Calculated properties

Q: What does rev-vdW-DF2 give for SnAlZn2Ca (F222, #22) (remark: doubtful: it includes the strain energy of another functional's geometry)?
A: The energy of mixing from CaZn2Al2 and CaZn2Sn2 in the I4/mmm structure is 10.99 meV/atom.